Simulation summary

hydroxylated α-Al2O3(0001) (15.3 bridging OH/nm²), C atom (in a molecule with no bond to the surface; bonded to 2 O and C) of intact adsorbed EtCOOH, coverage 0.73 per nm² by PBEsol ΔSCF on r2SCAN+rVV10 geometries (remark: not checked against measurements; less sure, as electrons probably drifted into a level that the hole pulls down) => C 1s binding energy shift referenced to gas-phase C2H5COOH (C bonded to 2 O and C) -1.56 eV
oxygen-vacancy–sulfur complex near the interface of an amorphous La2O3 film on amorphous SiO2, 0.5 Å into the amorphous La2O3 from interface 1 by r²SCAN (remark: one site in one model; the glass itself may hold the carrier; includes a wider rearrangement of the stack; its depth differs with its charge; the same calculation in HSE06 missed its lab check) => 0/-2 trap level above the valence band edge of amorphous La2O3 3.35 eV
clean (110) surface of tungsten, one impact of a neutral 75 eV Ar atom, incident along the normal, aimed at a point 0.1 Å from the middle of the widest gap between the top atoms, on a line that passes 1.57 Å from W at the top and 1.73 Å from W at the top, slab at 0 K, depths below the host's highest atom, negative above it by r2SCAN molecular dynamics (remark: one trajectory, not a mean) => rise in potential energy 0.7 fs into the simulation -0.02 eV, rise in potential energy 4.1 fs into the simulation 0.05 eV, rise in potential energy 7.5 fs into the simulation 0.49 eV, rise in potential energy 11 fs into the simulation 1.89 eV, rise in potential energy 14.4 fs into the simulation 5.72 eV, rise in potential energy 18.1 fs into the simulation 17.13 eV
surface reaction SiH3N(CH3)2_ad → SiH2N(CH3)2_ad + H_ad on Si-terminated MoSi2(112) (tetragonal phase) in the presence of 8.1 coadsorbed Cl per nm², 1.24 nm² cell by rev-vdW-DF2 (remark: the layer has a lower arrangement that the search missed; the saddle has no imaginary mode on a rigid slab; the surface itself rearranges; may include a further rebuilding of the surface) => stretched Si-H bond length in the TS geometry (bond breaking) 2.74 Å, Q_ads^TS (Bader, net) -0.22 e, zero-point energy correction to the forward activation energy 0.00 eV
gas-phase protolysis SiCl(CH3)3 + CH3C(O)OH → Si(CH3)3(OC(CH3)(O)) + HCl by PBE0-D3(BJ)//ωB97X-D3(BJ) => ΔH_rxn at 298 K 12.8 kJ mol⁻¹
step NH3* → NH2* + H* on hfac-precovered Ru(0001) (1.3 hfac/nm²), 1.59 nm² cell, hfac: hexafluoroacetylacetonate by rev-vdW-DF2 => stretched N-H bond length in the TS geometry (bond breaking) 1.63 Å, TS imaginary mode frequency with a frozen slab (absolute value) 1092 cm-1, Q_ads^TS (Bader, net) -0.17 e, zero-point energy correction to the forward activation energy -0.27 eV
hydroxylated rutile SnO2(110) (OH_t 4.7 nm⁻², OH_br 4.7 nm⁻²), surface O atom (bonded to 2 Sn, and to Ga of the adsorbate; 0.7 Å below the adsorbate-free surface's top heavy atom) beside the adsorbed product of the step O-GaMe2* + H2O → O-GaMe(OH)* + CH4 (earlier: GaMe3 binds at O-H and loses Me as CH4), coverage 0.78 per nm² by r2SCAN on r2SCAN+rVV10 geometries (remark: the product may have lower forms) => initial-state Bader charge of O (no core hole) -1.29 e, Bader charge of O with the core hole (hole charge included) -0.79 e
amorphous SiO2 with a surface OH concentration of 4.1 × 10¹⁴ cm⁻², etch step (*O)3Si(OH) + HF(g) + HF(g) → (*O)2SiF(OH) + *OH + HF(g) (HF breaking the Si-O back bond, with a second HF as the proton's relay), at a site where one Si atom starts bonded to O at 1.59, O at 1.61, O at 1.64, O at 1.65 Å, 1.45 nm² cell by ωB97M-V//r2SCAN+rVV10 with a CCSD(T) cluster correction (remark: r2SCAN+rVV10 missed its lab check on barriers; a higher saddle may lie on the way; one patch of a glass that a learned potential made; one site of one small amorphous model; the saddle covers only part of the step; the surface is metastable, as it has a lower form) => activation energy from the adsorbed state 1.42 eV
4H-carborundum [P63mc], substitutional P impurity at the C site neighboring a substitutional Mg impurity at the Si site (P_C–Mg_Si), on the quasi-cubic site of C and the quasi-cubic site of Si, net spin 2 μB at charge +1 and 1 μB at charge 0 by DD-r2SCAN (remark: the spin is unsure) => mass-weighted lattice relaxation ΔQ between the +1 and 0 charge states 0.93 amu^½ Å, max. atomic displacement, +1/0 0.07 Å
a-InGaZnO4 terminated by OH at an areal density of 6.9 nm⁻², band of the O-H stretch of hydrogen-bonded OH bonded to two Zn (one mode per cell) at the reacting site after the step O-H* + O-WF5* → (O)2WF4* + HF (earlier: WF6 binds at O-H and loses F as HF), 1.2 nm² cell by GGA-PBEsol (remark: such values missed their lab check in r2SCAN+rVV10; one small patch, and a learned potential made the glass; the product may have lower forms) => wave number (harmonic) 3405 cm-1
C [Fd-3m], Zr on C's site, charge +1, spin 1/2, about Cs symmetry, nucleus: C with 4 C at 1.51 to 1.55 Å, 2.21 Å from the atom with the most spin, mean of 2 alike by HSE => ¹³C Fermi contact term a 26.3 MHz, axial component b of the carbon-13 hyperfine tensor (A∥ = a + 2b) 4.62 MHz, Voronoi spin population of the atom 0.035 electrons, N_s↑ − N_s↓ in the atom's PAW sphere 0.004 electrons, l = 1 component of the spin population in the atom's PAW sphere 0.022 electrons
stibnite Sb2S3 [Pnma], Ga on Sb's site, on the 4c site with 5 S neighbours at a mean 2.70 Å, with the pure elements as reservoirs by HSE (remark: not checked against measurements) => formation energy (E_F = E_g/2) -0.60 eV, stable charge state q at midgap E_F 0.00 e, defect formation energy ΔH_D,q (q = 0, E_F = E_V) -0.60 eV